1. Mn2Be3Si (P6_3/mmc): DFT-PBE average volume per atom 9.5 Å^3/atom
2. MgSn2F6 (P21/c): DFT-r2SCAN heat of formation -2.85 eV per atom
3. RbSrPd4Tl2 (C2/c): DFT-r2SCAN theoretical density 7.90 g/cm^3, formation energy ΔEcp relative to the most competing phases 51 meV/atom, cohesive energy Ec 3.23 eV per atom, DOS at the Fermi level 0.38 per eV per atom
4. Ce2Co5P3 (P-4m2): DFT-r2SCAN calculated VBM–CBM gap 0.00 eV